Computed values

We ran PW6B95-D3(BJ)//ωB97X-D3(BJ) on a gas-phase WO2Cl2 + HCHO → W(HCOO)(OH)Cl2 addition intermediate (singlet, whose only reacting bonds are the old H-C and the new C-O) (remark: not checked against measurements; strong spin-orbit coupling is left out) and found that its enthalpy at 298 K relative to the separated reactants is -32.9 kJ/mol.

We ran DFT (PBEsol) on the Σ15 (5-12)[11-2] symmetric tilt grain boundary in diamond-cubic Si (remark: not checked against measurements; may depend on the cell's size) and found that its work of separation is 2.21 J/m².

We ran RPBE//r2SCAN+rVV10 on initially bare RuAl(110), after adsorbing 4.0 N per nm² (1.00 nm² cell) (remark: r2SCAN+rVV10 missed its lab check on level shifts; r2SCAN+rVV10's magnetism here may be an artefact) and found that its work function is 5.02 eV and its change in work function from the unmodified surface is 0.44 eV.

When the ionizing collision of an electron with a free BeBr2 molecule producing BeBr + Br⁺ + 2e is calculated with r2SCAN-D4//ωB97X-D3(BJ) (remark: not checked against measurements), the thermochemical threshold energy at 0 K is 16.55 eV.

We ran HSE06 hybrid DFT on wurtzite AlN alloyed with Zn and Zr at 12.5% and 12.5% of the cation sites, respectively (cell and ions relaxed to zero stress, single Al36Zn6Zr6N48 SQS cell) and found that its static permittivity perpendicular to c (at fixed strain) is 9.30 and its static permittivity along c (at fixed strain) is 13.87.

We ran LAK on r2SCAN geometries on an O atom (bonded to 3 In and 1 Zn at 2.04 to 2.23 Å) in amorphous InGaZnO4 with a low mass density of 4.75 g cm⁻³ (non-defective cell, melt-quench realization 7) (remark: such values missed their lab check; a learned potential made the glass) and found that its quadrupole coupling C_Q of ¹⁷O is 2.32 MHz.

When Si2H6* → 2 SiH3* on Si-precovered Ru(0001) (11.8 Si/nm²) (lateral cell area: 1.02 nm²) is calculated with r2SCAN+rVV10//rev-vdW-DF2 (remark: the same calculation in rev-vdW-DF2 missed its lab check on clean surfaces' barriers; the surface itself rearranges; the layer rearranges into a lower form than its reference; the layer has a lower arrangement that the search missed; a lower path, on which other bonds change too, may exist), the reverse activation barrier from the separately adsorbed products is 2.63 eV.

When the reaction CH3C(CH)N* + O* → CH3C(C)N* + OH* on the Co(0001) surface is calculated with optB88-vdW//rev-vdW-DF2 (remark: the same calculation in rev-vdW-DF2 missed its lab check), the activation barrier from the separately adsorbed reactants is 1.28 eV.

We ran rev-vdW-DF2 on r2SCAN+rVV10 geometries on a single Co atom on unsupported monolayer hexagonal BN with a one-ring, six-atom pore (remark: the same calculation in r2SCAN+rVV10 missed its lab check) and found that its binding energy (at its deepest site, against the free atom, positive if bound) is 4.79 eV and its energy relative to an adatom on the pristine sheet (at its deepest site) is -4.23 eV.

When the reaction Mo((CH3)3CNH)N* → Mo((CH3)3CN)N* + H* on Mo/N-terminated β-Mo2N(001) is calculated with RPBE//rev-vdW-DF2, the activation barrier from the adsorbed reactant is 1.09 eV.

When C-doped tetragonal HfO2 (P42/nmc) with 6.25% of the cation sites substituted (cell and ions relaxed to zero stress, single Hf30C2O64 SQS cell) is calculated with DFT-LDA (remark: not checked against measurements; the tetragonal cell is distorted, and is tetragonal only on average), the shortest edge of the pseudocubic cell is 4.998 Å, the middle edge of the pseudocubic cell is 5.052 Å and the longest edge of the pseudocubic cell is 5.104 Å.

When N on O's site next to a vacancy of Zn in wurtzite ZnO (P63mc) (charge 0, spin 1/2, about C1 symmetry, nucleus: Zn with 4 O at 1.94 to 2.06 Å, 2.89 Å from the atom with the most spin) is calculated with DD-PBE0 on HSE06 geometries (remark: this charge is never the stable one; the isotropic part lacks core polarization), the isotropic ⁶⁷Zn hyperfine coupling a is 0.51 MHz and the axial ⁶⁷Zn hyperfine coupling b (A∥ = a + 2b) is 0.74 MHz.